Calculated properties

vdW-DF2 predicts that XeF$_2$ on clean Rh(111) (coverage 1.01 per nm², reacted: split into Xe (on Rh) and 2 × F (on Rh), 2 Xe-F bonds opened) has a shortest adsorbate–surface F–Rh distance of 2.28 angstrom.